DFT results

Calculations on IrCu (space group Pm-3m) with r2SCAN meta-GGA yield a density of states within about 0.2 eV of the Fermi energy of 0.804 states/eV per atom, a mean Fermi speed of 4.898 10⁵ m/s, a spin polarisation in the vicinity of the Fermi level of -21.61 % and a maximum atom-resolved spin moment of 0.734 Bohr magnetons.
Calculations on Hf3SnC4 (space group Pm) with WC yield a density of states within about 0.2 eV of the Fermi energy of 0.377 states/eV per atom.
With DFT (PBEsol), we obtain for Y2Pt2In (space group Immm) a density of states within about 0.2 eV of the Fermi energy of 0.582 states/eV per atom.
Calculations on ordered Sn2.5Si0.5C2 (space group Cm) (at p = 4 GPa) with DFT (PBEsol) yield a density of states within about 0.2 eV of the Fermi energy of 0.330 states/eV per atom.
Calculations on TiFe2Al (space group Fm-3m) with DFT (PBEsol) yield a density of states within about 0.2 eV of the Fermi energy of 0.886 states/eV per atom, a mean Fermi speed of 2.172 10⁵ m/s, a spin polarisation in the vicinity of the Fermi level of -75.40 % and a maximum atom-resolved spin moment of 0.587 Bohr magnetons.
With v2-sregTM, we obtain for Y3MnO (space group P4/mbm) a density of states within about 0.2 eV of the Fermi energy of 0.891 states/eV per atom, a spin polarisation in the vicinity of the Fermi level of -13.85 % and a maximum atom-resolved spin moment of 3.764 Bohr magnetons.
With DFT-LDA, we obtain for TaMoAsP (space group Imm2) a density of states within about 0.2 eV of the Fermi energy of 0.403 states/eV per atom and a mean Fermi speed of 4.562 10⁵ m/s.
With DFT (PBEsol), we obtain for Y5CoHg4 (space group P4/mmm) (at p = 2 GPa) a density of states within about 0.2 eV of the Fermi energy of 0.885 states/eV per atom, a spin polarisation in the vicinity of the Fermi level of -4.64 % and a maximum atom-resolved spin moment of 0.889 Bohr magnetons.
Calculations on CoIn2PbO6 (space group R3) with rMS-RPBEl yield a density of states within about 0.2 eV of the Fermi energy of 0.274 states/eV per atom, a spin polarisation in the vicinity of the Fermi level of -90.89 % and a maximum atom-resolved spin moment of 2.674 Bohr magnetons.
With r2SCAN meta-GGA, we obtain for RhPt8 (space group I4/mmm) (-0.75% uniaxial strain along [001]) a density of states within about 0.2 eV of the Fermi energy of 1.807 states/eV per atom, an energy difference ΔE with respect to the unstrained lattice of 0.328 meV/atom and a uniaxial normal stress (compression negative) of -1.119 GPa.
With r2SCAN+D3(BJ)-ATM+SOC, we obtain for LaYSbBi (space group R3m) a density of states within about 0.2 eV of the Fermi energy of 0.135 states/eV per atom.
With HSE06 hybrid DFT, we obtain for Y2Co5P2 (space group P4/mmm) (remark: doubtful: it relaxed to a cell whose proportions differ from the given one's by over 8%) a density of states within about 0.2 eV of the Fermi energy of 0.185 states/eV per atom, a spin polarisation in the vicinity of the Fermi level of 7.30 % and a maximum atom-resolved spin moment of 2.069 Bohr magnetons.
With r2SCAN meta-GGA, we obtain for NiPd2CuSn4 (space group C2/m) (-2.4% uniaxial strain along [001]) a density of states within about 0.2 eV of the Fermi energy of 0.442 states/eV per atom, an energy difference ΔE with respect to the unstrained lattice of 2.333 meV/atom and a uniaxial normal stress (compression negative) of -1.571 GPa.
With revTPSS, we obtain for Bi2RuAlO6 (space group R-3) (ε_biax = +1% in the (0001) plane) a density of states within about 0.2 eV of the Fermi energy of 0.426 states/eV per atom, a spin polarisation in the vicinity of the Fermi level of -96.34 % and a maximum atom-resolved spin moment of 0.726 Bohr magnetons.
Calculations on SrCa3Cu4 (space group P3m1) (-1% uniaxial strain along [1-100]) with DFT (PBEsol) yield a density of states within about 0.2 eV of the Fermi energy of 0.547 states/eV per atom, an energy difference ΔE with respect to the unstrained lattice of 0.494 meV/atom and a uniaxial normal stress (compression negative) of -0.576 GPa.
Calculations on Li3Ge (space group Fm-3m) with DFT (PBEsol) yield a density of states within about 0.2 eV of the Fermi energy of 0.324 states/eV per atom, a mean Fermi speed of 7.672 10⁵ m/s, a G_VRH of 25.49 GPa, an E_VRH of 61.45 GPa, an elastic constant C11 of 48.22 GPa and an elastic constant C12 of 28.05 GPa.